First-principles data

Rb2K2Sr3CaSb4 (#42); SG4 (remark: doubtful: it includes the strain energy of another functional's geometry); energy of mixing from RbKCa2Sb2 and RbKSr2Sb2 in the P4mm structure 2.522 meV/atom